Computed values

## B2 NbRu
PBE results
remark: without LO-TO splitting
highest-frequency Γ mode without LO–TO splitting: 122 cm-1

## TiSe2O6 (P21/c), +1.5% biaxial strain in the (100) plane
SevenNet-0 (machine-learned potential) results
remark: without LO-TO splitting
highest-frequency Γ mode without LO–TO splitting: 849 cm-1

## ordered Cd0.5Zn0.5S0.5Se0.5 (#156)
MACE-MPA-0 (machine-learned potential) results
remark: without LO-TO splitting
highest-frequency Γ mode without LO–TO splitting: 255 cm-1

## TaRu3 (Pm-3m)
PBE results
remark: without LO-TO splitting
highest-frequency Γ mode without LO–TO splitting: 196 cm-1

## ordered Ta0.5Nb0.5As (#44), -1% (001) biaxial strain
PET-OMat-S (machine-learned potential) results
remark: without LO-TO splitting
highest-frequency Γ mode without LO–TO splitting: 277 cm-1

## NaPb3 (#221)
PBEsol results
remark: without LO-TO splitting
highest-frequency Γ mode without LO–TO splitting: 145 cm-1

## ReO3-type tungsten trioxide, +0.8% (110) biaxial strain
PET-OMat-S (machine-learned potential) results
remark: without LO-TO splitting
highest-frequency Γ mode without LO–TO splitting: 602 cm-1

## HfVW (#74)
SevenNet-0 (machine-learned potential) results
remark: without LO-TO splitting
highest-frequency Γ mode without LO–TO splitting: 150 cm-1

## CaMgSi (calcium magnesium silicide) (#62), under uniaxial strain of +2.4% in the [001] direction
r2SCAN results
remark: without LO-TO splitting
highest-frequency Γ mode without LO–TO splitting: 297 cm-1

## PbTiO2S (P4/mmm)
r2SCAN results
remark: without LO-TO splitting
highest-frequency Γ mode without LO–TO splitting: 393 cm-1

## CdZn3O4 (Amm2), +3% biaxial strain in the (001) plane
SevenNet-l3i5+D3(BJ) (machine-learned potential) results
remark: without LO-TO splitting
highest-frequency Γ mode without LO–TO splitting: 524 cm-1

## RuCoPdSi6 (I4mm)
PET-OMat-S (machine-learned potential) results
remark: without LO-TO splitting
highest-frequency Γ mode without LO–TO splitting: 353 cm-1

## C4Mo3Ta3 (#156)
PET-OMat-S (machine-learned potential) results
remark: without LO-TO splitting
highest-frequency Γ mode without LO–TO splitting: 664 cm-1

## C3PbSi2 (#156), under an applied pressure of 3 GPa
PBEsol results
remark: without LO-TO splitting
highest-frequency Γ mode without LO–TO splitting: 886 cm-1

## Al3As2P (#44)
GFN1-xTB (tight binding) results
remark: without LO-TO splitting
highest-frequency Γ mode without LO–TO splitting: 404 cm-1

## Al2In4P5Sb (#8)
GFN1-xTB (tight binding) results
remark: without LO-TO splitting
highest-frequency Γ mode without LO–TO splitting: 377 cm-1